First-principles data

- K2TiSi6O15 (P-1): r2SCAN meta-GGA max. phonon frequency 1218 cm-1, maximum longitudinal phonon frequency at the Gamma point 1216 cm-1
- NiPtO4 (Cmmm): r2SCAN+U (remark: may be too low, without LO-TO splitting) max. phonon frequency 744 cm-1
- Sc3PbC (Pm-3m): r2SCAN meta-GGA max. phonon frequency 550 cm-1, phonon band center 244 cm-1, θD (from mean phonon frequency) 469 K, largest phonon DOS gap 116 cm-1, phonon zero-point energy EZP 45.4 meV per atom, mass-specific isochoric heat capacity at 298 K 0.306 J g⁻¹ K⁻¹
- Cs2PdCl4 (P4/mmm): r2SCAN+rVV10 max. phonon frequency 326 cm-1, maximum longitudinal phonon frequency at the Gamma point 326 cm-1, phonon band center 135 cm-1, θD (from mean phonon frequency) 258 K, largest phonon DOS gap 70 cm-1, phonon zero-point energy EZP 25.0 meV per atom
- Sr3Mn2O6 (R-3c): r2SCAN+U max. phonon frequency 620 cm-1, phonon band center 301 cm-1, θD (from mean phonon frequency) 577 K, largest phonon DOS gap 7 cm-1, phonon zero-point energy EZP 56.0 meV per atom, mass-specific isochoric heat capacity at 298 K 0.481 J g⁻¹ K⁻¹
- Pb3AlF9·H2O (P-1): r2SCAN meta-GGA max. phonon frequency 3517 cm-1, maximum longitudinal phonon frequency at the Gamma point 3509 cm-1, phonon band center 425 cm-1, θD (from mean phonon frequency) 815 K, largest phonon DOS gap 1764 cm-1, phonon zero-point energy EZP 79.0 meV per atom
- CrW2Te2Se4 (Pc): r2SCAN+rVV10 (remark: may be too low, without LO-TO splitting) max. phonon frequency 303 cm-1
- SrRhIrO6 (P312): r2SCAN meta-GGA (remark: may be too low, without LO-TO splitting) max. phonon frequency 666 cm-1
- MAX-phase Ta2GaC: r2SCAN meta-GGA max. phonon frequency 674 cm-1, phonon band center 274 cm-1, θD (from mean phonon frequency) 525 K, largest phonon DOS gap 369 cm-1, phonon zero-point energy EZP 50.9 meV per atom, mass-specific isochoric heat capacity at 298 K 0.187 J g⁻¹ K⁻¹
- SrMn2AsP (I4mm): r2SCAN meta-GGA max. phonon frequency 313 cm-1, maximum longitudinal phonon frequency at the Gamma point 313 cm-1, phonon band center 169 cm-1, θD (from mean phonon frequency) 325 K, largest phonon DOS gap 20 cm-1, phonon zero-point energy EZP 31.5 meV per atom
- FeRhF6 (R-3): r2SCAN+U max. phonon frequency 624 cm-1, phonon band center 313 cm-1, θD (from mean phonon frequency) 600 K, largest phonon DOS gap 81 cm-1, phonon zero-point energy EZP 58.1 meV per atom, mass-specific isochoric heat capacity at 298 K 0.593 J g⁻¹ K⁻¹
- YBiSe3 (R3m): r2SCAN+rVV10 max. phonon frequency 228 cm-1, maximum longitudinal phonon frequency at the Gamma point 228 cm-1, phonon band center 122 cm-1, θD (from mean phonon frequency) 235 K, largest phonon DOS gap 0 cm-1, phonon zero-point energy EZP 22.7 meV per atom
- Bi3InS6 (Cmc21): r2SCAN+rVV10 max. phonon frequency 348 cm-1, maximum longitudinal phonon frequency at the Gamma point 348 cm-1, phonon band center 157 cm-1, θD (from mean phonon frequency) 302 K, largest phonon DOS gap 12 cm-1, phonon zero-point energy EZP 29.3 meV per atom
- Zr(HPO4)2 (I41cd): r2SCAN meta-GGA max. phonon frequency 3633 cm-1, phonon band center 676 cm-1, θD (from mean phonon frequency) 1297 K, largest phonon DOS gap 2304 cm-1, phonon zero-point energy EZP 125.7 meV per atom, mass-specific isochoric heat capacity at 298 K 0.683 J g⁻¹ K⁻¹
- Zr5Pb3Si (P63/mcm): r2SCAN meta-GGA max. phonon frequency 362 cm-1, phonon band center 150 cm-1, θD (from mean phonon frequency) 289 K, largest phonon DOS gap 77 cm-1, phonon zero-point energy EZP 28.0 meV per atom, mass-specific isochoric heat capacity at 298 K 0.192 J g⁻¹ K⁻¹
- Cu2MgIn2S5 (Cm): r2SCAN meta-GGA max. phonon frequency 396 cm-1, maximum longitudinal phonon frequency at the Gamma point 396 cm-1, phonon band center 201 cm-1, θD (from mean phonon frequency) 385 K, largest phonon DOS gap 30 cm-1, phonon zero-point energy EZP 37.3 meV per atom
- Ca3Rh2Ge3O12 (Ia-3d): r2SCAN meta-GGA max. phonon frequency 798 cm-1, phonon band center 385 cm-1, θD (from mean phonon frequency) 739 K, largest phonon DOS gap 80 cm-1, phonon zero-point energy EZP 71.7 meV per atom, mass-specific isochoric heat capacity at 298 K 0.502 J g⁻¹ K⁻¹
- ordered CdSn0.5Ge0.5P2 (I-4): r2SCAN meta-GGA max. phonon frequency 377 cm-1, maximum longitudinal phonon frequency at the Gamma point 377 cm-1, phonon band center 210 cm-1, θD (from mean phonon frequency) 403 K, largest phonon DOS gap 63 cm-1, phonon zero-point energy EZP 39.1 meV per atom
- zinc selenite (Pnma): r2SCAN meta-GGA max. phonon frequency 798 cm-1, maximum longitudinal phonon frequency at the Gamma point 798 cm-1, phonon band center 339 cm-1, θD (from mean phonon frequency) 650 K, largest phonon DOS gap 126 cm-1, phonon zero-point energy EZP 63.1 meV per atom
- Ca2AsI (R-3m): r2SCAN+rVV10 max. phonon frequency 259 cm-1, maximum longitudinal phonon frequency at the Gamma point 259 cm-1, phonon band center 136 cm-1, θD (from mean phonon frequency) 262 K, largest phonon DOS gap 13 cm-1, phonon zero-point energy EZP 25.4 meV per atom
- Bi3InTe6 (R3m): r2SCAN+rVV10 max. phonon frequency 155 cm-1, maximum longitudinal phonon frequency at the Gamma point 155 cm-1, phonon band center 85 cm-1, θD (from mean phonon frequency) 163 K, largest phonon DOS gap 0 cm-1, phonon zero-point energy EZP 15.8 meV per atom
- strontium scandate (Cmcm): r2SCAN meta-GGA max. phonon frequency 703 cm-1, maximum longitudinal phonon frequency at the Gamma point 703 cm-1, phonon band center 331 cm-1, θD (from mean phonon frequency) 636 K, largest phonon DOS gap 0 cm-1, phonon zero-point energy EZP 61.6 meV per atom
- Ra2MgCl6 (P21/c): r2SCAN+rVV10 max. phonon frequency 346 cm-1, maximum longitudinal phonon frequency at the Gamma point 346 cm-1, phonon band center 147 cm-1, θD (from mean phonon frequency) 283 K, largest phonon DOS gap 51 cm-1, phonon zero-point energy EZP 27.4 meV per atom
- monoclinic CsSnCl3 (P21/c): r2SCAN+rVV10 max. phonon frequency 287 cm-1, maximum longitudinal phonon frequency at the Gamma point 287 cm-1, phonon band center 111 cm-1, θD (from mean phonon frequency) 214 K, largest phonon DOS gap 0 cm-1, phonon zero-point energy EZP 20.7 meV per atom
- Ba2Cu2PtO6 (R-3m): r2SCAN meta-GGA (remark: has imaginary modes; may be too low, without LO-TO splitting) max. phonon frequency 700 cm-1
- AgMnIn4S8 (R3m): r2SCAN meta-GGA (remark: may be too low, without LO-TO splitting) max. phonon frequency 357 cm-1
- V2Si4O11 (P-1): r2SCAN+U max. phonon frequency 1281 cm-1, maximum longitudinal phonon frequency at the Gamma point 1278 cm-1, phonon band center 511 cm-1, θD (from mean phonon frequency) 980 K, largest phonon DOS gap 43 cm-1, phonon zero-point energy EZP 95.0 meV per atom
- β-MgCl2 (P-3m1): r2SCAN+rVV10 max. phonon frequency 402 cm-1, maximum longitudinal phonon frequency at the Gamma point 401 cm-1, phonon band center 205 cm-1, θD (from mean phonon frequency) 394 K, largest phonon DOS gap 0 cm-1, phonon zero-point energy EZP 38.2 meV per atom
- RbCr(SO4)2 (P-3): r2SCAN+U max. phonon frequency 1278 cm-1, phonon band center 494 cm-1, θD (from mean phonon frequency) 948 K, largest phonon DOS gap 336 cm-1, phonon zero-point energy EZP 91.9 meV per atom, mass-specific isochoric heat capacity at 298 K 0.590 J g⁻¹ K⁻¹
- La3FeO7 (Cmcm): r2SCAN+U (remark: may be too low, without LO-TO splitting) max. phonon frequency 569 cm-1
- smirnite (Bi2O2(TeO3)): r2SCAN+rVV10 max. phonon frequency 767 cm-1, maximum longitudinal phonon frequency at the Gamma point 767 cm-1, phonon band center 280 cm-1, θD (from mean phonon frequency) 538 K, largest phonon DOS gap 30 cm-1, phonon zero-point energy EZP 52.1 meV per atom
- magnesium chromite (Cmcm): r2SCAN+U max. phonon frequency 720 cm-1, maximum longitudinal phonon frequency at the Gamma point 720 cm-1, phonon band center 405 cm-1, θD (from mean phonon frequency) 778 K, largest phonon DOS gap 0 cm-1, phonon zero-point energy EZP 75.4 meV per atom